DFT results

Within DFT (r2SCAN), the (10-11) surface of Zr2SiN [P63/mmc] is found to have a work function of 3.57 eV.
The (010) surface of Co6Al19 [#12] (without spin polarization) was studied in DFT (r2SCAN), where its work function equals 4.37 eV.
The (331) surface of Co2TaAl [Fm-3m] was studied in DFT (r2SCAN), where its work function equals 4.50 eV.
The (0001) surface of Th5Tc3 [#193] was studied in r2SCAN+rVV10, where its work function equals 2.92 eV.